DFT results

hexagonal SiC (No. 186), (4,2) single Shockley-type stacking fault on (0001), 6H polytype, Zhdanov numbers counted towards the Si face, under 2% tensile biaxial strain in the plane
functional: LDA on r²SCAN geometries
change in electron potential energy across the fault in the direction of the cation face: -0.002 eV